Calculated properties

MnCo2Al3 [Cmmm]
functional: PBEsol
remark: not the ground state
volume: 12 Å³/atom

ZrTi3Co4Si4 [#107]
functional: r²SCAN
density of states within about 0.4 eV of the Fermi level: 0.642 states/eV per atom
highest zone-centre vibration of the computed cell: 446.1 cm⁻¹
energy of mixing from ZrCoSi and TiCoSi in the P4/nmm structure: 18.39 meV/atom

TiMoTe4 [#187]
functional: rVV10
elastic constant C33: 46.32 GPa
elastic constant C44: 11.27 GPa
Poisson's ratio (Hill average): 0.281

MgPd2Ag3 [#191]
functional: HSE06
computed band gap: 0.0 eV

BaInAl2Ge [Imm2]
functional: r²SCAN
volume: 25 Å³/atom

Ag2CdI4 [I-42m], -2.4% biaxial strain in the (100) plane
functional: HSE06
computed smallest direct gap: 2.926 eV
energy relative to the unstrained cell: 2.125 meV/atom
mean in-plane stress, positive in tension: -0.365 GPa

strontium chloride (SrCl2) [#136]
functional: HSE06
density: 2.590 g/cm³
mean distance to the nearest neighbour: 2.906 Å
lattice constant a: 6.728 Å
lattice constant c: 4.490 Å
mean distance from the Sr site to its 6 nearest neighbours: 2.909 Å
experiment: SrCl2 (fluorite, Fm-3m): density 3.052 g/cm³ (300 K, X-ray density)

aluminum phosphide (AlP) [#107]
functional: OFR2
density of states within about 0.2 eV of the Fermi level: 0.289 states/eV per atom
mean Fermi velocity: 6.552 10⁵ m/s